Task: estimate the r2SCAN result for O_i in a-InGaZnO4 (at a site where it rests at charge 0 as a peroxide ion, with O bonded to Ga at 2.04 Å, Zn at 2.16 Å, In at 2.27 Å, and O bonded to Ga at 2.06 Å, Ga at 2.15 Å, In at 2.42 Å) (remark: a learned potential made the glass; not checked against measurements, and a related check on crystals missed; the RPA puts such levels lower in energy; one site in one model; includes a lasting rearrangement of the glass).
Answer: E_CBM - E(0/-2) 0.83 eV